formula	system	method	remark	minimum E<sub>seg</sub> with respect to an equivalent bulk MoSi<sub>2</sub> site (negative if bound) [eV]
Cu substituting for Mo at the (112)[1-10] symmetric tilt grain boundary in C11b MoSi2	1.22 solute atoms per nm²	DFT-PBEsol	not checked against measurements	-0.55